DFT results

MoWV2C3 [Cm, #8] was studied in r²SCAN, where its elastic stiffness constant C44 equals 151 GPa, its elastic stiffness constant C55 equals 183 GPa, its elastic stiffness constant C66 equals 174 GPa, its elastic stiffness constant C15 equals 23.0 GPa, its elastic stiffness constant C25 equals 0.6 GPa and its elastic stiffness constant C35 equals 71.9 GPa.